DFT-r2SCAN gives the (110) surface of LaMoO4F (C2/m) (ending in half a plane of O over half a plane of O and Mo) a surface energy per unit area of 0.60 J m-2.
r2SCAN+rVV10 gives the (010) surface of MgHg2S3 (Imm2) (ending in HgS over MgS) a surface energy per unit area of 0.39 J m-2.
r2SCAN+U predicts that the (01-12) surface of mikasaite (Fe₂(SO₄)₃) (a half layer of O termination above O) has a surface energy per unit area of 0.42 J m-2.
r2SCAN+rVV10 predicts that the (0001) surface of trigonal CaLa₂Se₃ (P-3m1) (a half layer of Ca termination above Se) has a surface energy per unit area of 1.13 J m-2.
r2SCAN+rVV10 predicts that the (20-1) surface of monoclinic Sn₂O₃ (C2/m) (Sn termination above O) has a surface energy per unit area of 0.19 J m-2.
DFT-r2SCAN gives the (101) surface of tetragonal Ag₆SiO₄(SO₄) (I4₁/amd) (a half layer of Ag₂O₂ termination above 2 O) a surface energy per unit area of 0.49 J m-2.
r2SCAN+rVV10 predicts that the (110) surface of monoclinic Ba₈IrO₂ (C2/m) (Ba termination above Ba and O) has a surface energy per unit area of 0.30 J m-2.
r2SCAN+rVV10 gives the (11-1) surface of monoclinic C₂H₈Cl₂CuN₄ (C2/c) (3 N termination above H₂N) a surface energy per unit area of 0.21 J m-2.
r2SCAN+U predicts that the (010) surface of monoclinic MoO(PO₄) (Cc) (2 O (out of MoO₂) termination above Mo (out of MoO₂) and O) has a surface energy per unit area of 1.00 J m-2.
DFT-r2SCAN gives the (110) surface of cubic TiAu₂Zn (Fm-3m) (TiAu₂Zn termination above TiAu₂Zn) a surface energy per unit area of 1.37 J m-2.
r2SCAN+rVV10 gives the (30-2) surface of monoclinic Tl₂PbGeS₄ (P2₁/c) (S (out of TlPbGeS₃) termination above a half layer of TlS, Tl₀.₅Pb₀.₅Ge₀.₅S₀.₅ (out of TlPbGeS₃), Tl₀.₅Pb₀.₅Ge₀.₅S₂.₅ (out of TlPbGeS₃), a half layer of TlS, TlS, TlPbGeS₂ (out of TlPbGeS₃) and TlPbGeS₃) a surface energy per unit area of 0.37 J m-2.
DFT-r2SCAN predicts that the (100) surface of orthorhombic GdSi (Pnma) (Gd termination above Si) has a surface energy per unit area of 1.67 J m-2.